[r2SCANh] Al5AuS8 (space group F-43m, No. 216): formation enthalpy = -1.1 eV per atom
[r2SCAN] CuCd2GaS4 (space group Cm): theoretical bandgap energy = 0.3 eV